| formula | space group | case | functional | result |
|---|---|---|---|---|
| triclinic ordered Ag2PbSTe1.5Se0.5 | P1 | in the Ag4Sn2S2Te3Se lattice | PBEsol | DOS near E_F (about ±0.4 eV) 0.568 states/eV per atom |
| cubic Co3NiSi8 | Pm-3m | (110) plane strained biaxially by +4.5% | optB88-vdW | DOS near E_F (about ±0.4 eV) 0.333 states/eV per atom; strain energy 37.27 meV per atom; mean biaxial stress (tension positive) 8.452 GPa |